Computed values

InAl₃As₄ [P4̄3m, no. 215], Ru_In defect, chemically ordered alloy by HSE06 -> r_min(Ru–As), charge state q = -2 2.46 angstrom, off-centre displacement of the Ru atom at charge -2 0.00 angstrom
Ga7AlAs8 [F-43m], Ru on Ga's site, an ordered alloy, on the 4a site with 4 As neighbours at a mean 2.46 Å by DD-RSH-CAM -> r_min(Ru–As), charge state q = -2 2.42 angstrom, off-centre displacement of the Ru atom at charge -2 0.01 angstrom